PBEsol (partly with r2SCAN force constants) + T-matrix and Boltzmann transport predicts that a lithium interstitial defect (Li_i) in gallium monoarsenide (charge state +1, free-carrier scattering neglected, defect concentration 1 × 10²⁰ cm⁻³) (remark: the same calculation in r2SCAN missed its lab check on dopants that give free carriers; the defect's scattering is probably a little low) has a mean phonon-defect scattering rate (0.5 THz) of 0.0034 ns⁻¹, a mean phonon-defect scattering rate (1 THz) of 0.090 ns⁻¹, a mean phonon-defect scattering rate (1.5 THz) of 1.2 ns⁻¹, a mean phonon-defect scattering rate (2 THz) of 13 ns⁻¹, a mean phonon-defect scattering rate (3 THz) of 40 ns⁻¹ and a mean phonon-defect scattering rate (4 THz) of 8.3 ns⁻¹.
HSE06 (partly with r2SCAN force constants) + T-matrix and Boltzmann transport predicts that iron replacing boron (FeB) in boron nitride (space group #216) (charge state +1, free-carrier scattering neglected, defect concentration 1 × 10²⁰ cm⁻³) (remark: the same calculation in r2SCAN missed its lab check on dopants that give free carriers; the defect's scattering is probably a little low; from a small supercell, whose images affect the defect strongly) has a mean phonon-defect scattering rate (3 THz) of 0.45 ns⁻¹, a mean phonon-defect scattering rate (4 THz) of 1.9 ns⁻¹, a mean phonon-defect scattering rate (6 THz) of 28 ns⁻¹, a mean phonon-defect scattering rate (8 THz) of 530 ns⁻¹, a mean phonon-defect scattering rate (12 THz) of 86 ns⁻¹ and a mean phonon-defect scattering rate (16 THz) of 92 ns⁻¹.